DFT results

PtPd2Te3Se3, neutral Pd_Te center in a sheet, relative to the pure elements, supercell of 36 atoms / LDA (remark: doubtful: it includes the strain energy of another functional's geometry) / formation energy: 1.59 eV
SrMg4Pd2 in P4_2/mnm, tetragonal, neutral V_Mg center, relative to the pure elements, supercell of 28 atoms / PBEsol / formation energy: 1.45 eV
InAlP2 in Pmm2, orthorhombic, neutral V_P center (site 5 of 6), relative to the pure elements, supercell of 24 atoms / AM05 (remark: doubtful: it includes the strain energy of another functional's geometry) / formation energy: 3.05 eV
Ta2Nb3C4 in C2/m, monoclinic, neutral Ta_Nb center (6-fold site), relative to the pure elements, supercell of 27 atoms / PET-OMat-S (machine-learned potential) / formation energy: -0.26 eV
SrPtAl2 in R-3m, rhombohedral, neutral B_i center, relative to the pure elements, supercell of 32 atoms / PBEsol / formation energy: 0.64 eV
La2Au4Ga3Sb in P-4m2, tetragonal, neutral Ga_i center, relative to the pure elements, supercell of 30 atoms / BEEF-vdW (remark: doubtful: it includes the strain energy of another functional's geometry) / formation energy: 1.83 eV
W2SnS4Se2, neutral Sn_Se center (8-fold site) in a sheet, relative to the pure elements, supercell of 27 atoms / LAK (remark: doubtful: it includes the strain energy of another functional's geometry) / formation energy: 1.96 eV
Sc2CuGa2 in C2/m, monoclinic, neutral Cu_Sc center (10-fold site), relative to the pure elements, supercell of 30 atoms / MACE-MPA-0 (machine-learned potential) / formation energy: 1.71 eV